According to r2SCAN ΔSCF, the Mg_Cu-Mg_Cu complex in cuprite (copper(I) oxide) (charge +2, atom: Mg with 4 O at 1.94 to 2.12 Å, part of the defect) (remark: such values missed their lab check, which had only other elements; the frozen core may make Mg's shifts 10 to 20% too large) has a Mg 2p binding energy minus that of magnesium substituting for copper in charge state +1 of 0.51 eV, an initial-state component of the Mg 2p XPS chemical shift, referenced to magnesium substituting for copper in the +1 charge state of 0.53 eV and a final-state contribution to the Mg 2p core-level shift relative to Mg on the Cu site in charge state +1 of -0.02 eV. At the rev-vdW-DF2 level, an ordered monolayer of the phosphonic acid C11H25O4P (R-PO(OH)2 → RPO3H* + H*, R = 11-hydroxyundecyl, H* on a surface anion) on bare rutile TiO2(110) (remark: not checked against measurements; sensitive to the slab's thickness; a small difference, which magnifies errors; at one density or more, protons moved, so the layer isn't quite the equation's product) shows a reaction energy ΔE_r per molecule inserted into the monolayer (from 2.61 to 3.49 molecules/nm², negative if downhill) of -3.0 eV.